IrRhNi2Al4 in P4/mmm, (110) surface, 8.3 Å film / PBEsol (remark: doubtful) / average DOS within approximately ±0.2 eV of the Fermi level: 0.448 states/eV per atom